## zincblende ZnTe, W atom occupying a Zn lattice site
HSE results
nearest-neighbor W-Te distance (charge state -1): 2.71 Å
W displacement from the ideal lattice site, charge state -1: 0.05 Å

## trigonal Te (P3121), interstitial W
HSE results
nearest-neighbor W-Te distance (charge state +3): 2.60 Å
nearest-neighbor W-Te distance (charge state +1): 2.64 Å
nearest-neighbor W-Te distance (charge state 0): 2.64 Å
nearest-neighbor W-Te distance (charge state -2): 2.59 Å